We ran DFT (PBEsol) on Hf3ZrCN3 [I4mm] and found that its atomic volume is 12 Å3/atom.
We ran r2SCAN+rVV10 on S4 Se2 Ti1 V2 [P-3m1] and found that its DOS within ~0.2 eV of E_F is 0.360 states/eV per atom, its spin polarization ratio near the Fermi energy is 70.55 %, its G_VRH is 23.11 GPa, its Young's modulus (Voigt–Reuss–Hill average) is 58.17 GPa, its C11 is 116.9 GPa and its C12 is 48.25 GPa.
When Au2 K1 [Imma] is calculated with HSE06 hybrid DFT, the lowest zone-center optical phonon frequency (negative if imaginary) is 39.13 1/cm.
When Ga2 Ge3 In1 La3 Y3 [C2] (+1.5% (001) biaxial strain) is calculated with HISS, the atomic volume is 27 Å3/atom.
When Ta4 W1 [R-3m] is calculated with MACE-MPA-0 (machine-learned potential) (remark: without LO-TO splitting), the highest phonon wavenumber at q = 0 (without LO–TO splitting) is 154 1/cm.
When Ge2 Hf1 Si4 Ta2 [C222] is calculated with r2SCAN meta-GGA, the a-axis length is 4.893 Å, the lattice parameter b is 8.444 Å, the c-axis length is 6.710 Å, the calculated density is 9.560 g/cm3 and the average nearest-neighbor distance is 2.591 Å.
We ran DFT (PBEsol) on C1 Sc1 Se1 Y1 [P-3m1] and found that its DOS within ~0.2 eV of E_F is 0.093 states/eV per atom, its G_VRH is 77.05 GPa, its Young's modulus (Voigt–Reuss–Hill average) is 188.4 GPa, its C11 is 206.3 GPa, its C12 is 63.74 GPa and its C13 is 62.24 GPa.
We ran HSE06 hybrid DFT on α-Zr [P63/mmc] (+4.5% shear strain between [11-20] and [0001]) and found that its DOS within ~0.2 eV of E_F is 0.627 states/eV per atom and its ⟨v_F⟩ is 4.644 10⁵ m/s.
When Hg3 Mg1 Te5 Zn1 [R3m] is calculated with PET-OMat-S (machine-learned potential), the C44 is 12.98 GPa, the polycrystalline Poisson's ratio ν (Hill average) is 0.311, the longitudinal wave velocity of the polycrystalline aggregate is 2.906 km s⁻¹, the aggregate shear-wave velocity V_S is 1.521 km s⁻¹ and the Debye temperature Θ_D from the average sound velocity is 154.9 K.
When aluminium thiophosphate [I-4] is calculated with rSCAN, the conduction-band effective mass is 0.84 m_e.
When C1 Mo2 Sn1 [P-6m2] (at the lattice parameters of Mo₂GaC) is calculated with DFT (PBEsol), the bulk resistivity at room temperature is 25 micro-ohm cm.
We ran HSE06 hybrid DFT on O1 Sb1 Se1 [I4/mmm] (at the lattice parameters of BiSeO) (remark: doubtful) and found that its theoretical minimum vertical band gap is 0.784 eV.
When Bi1 Br6 Cd1 Cs1 [P312] is calculated with r2SCAN+D3(BJ), the theoretical bandgap energy is 3.9 eV.
When CsNa2I3 [P-3m1] is calculated with PBEsol0, the incompressibility is 14 GPa.
When Rh1 Ta3 [Pm-3n] is calculated with DFT (PBEsol), the polycrystalline Poisson's ratio ν (Hill average) is 0.296, the longitudinal wave velocity of the polycrystalline aggregate is 4.963 km s⁻¹, the aggregate shear-wave velocity V_S is 2.669 km s⁻¹ and the Debye temperature Θ_D from the average sound velocity is 347.2 K.
When ordered Hf₀.₅Ti₂.₅In [Cmmm] is calculated with PET-OMAD-S (machine-learned potential), the atomic volume is 18 Å3/atom.
When Ge2 Sn1 Te2 Ti1 [P4mm] (+1.2% uniaxial strain parallel to [001]) is calculated with HSE06 hybrid DFT (remark: without LO-TO splitting), the highest phonon wavenumber at q = 0 (without LO–TO splitting) is 225 1/cm.
When scheelite-type calcium wolframate is calculated with DFT (PBEsol), the ε_s is 12. Experiment gives CaWO4 (I41/a) a static permittivity of 10 (ceramic, microwave frequency, sintered 1150 C).
We ran HSE06 hybrid DFT on SrSe4 [C2/c] (remark: doubtful: this method may have relaxed the cell to another structure than the given one) and found that its theoretical bandgap energy is 1.7 eV.
When ordered Sc₀.₅Al₀.₅N [R3m] (+1% (0001) biaxial strain) is calculated with DFT (PBEsol), the strain energy E_s is 2.368 meV atom⁻¹ and the average in-plane normal stress (+ tensile, − compressive) is 3.159 GPa.
We ran PBEsol+D3(BJ) on RbLiH2Cl4 [I422] and found that its atomic volume is 20 Å3/atom.
We ran r2SCAN+SOC on Nb2 Ta1 V1 W2 [Cmmm] and found that its atomic volume is 16 Å3/atom.
We ran MS0 on Cu2 Mg1 Se4 Sn1 [I-4] and found that its atomic volume is 24 Å3/atom.
We ran SCAN on Ba2LuBiO6 [Fm-3m] and found that its theoretical minimum vertical band gap is 2.261 eV.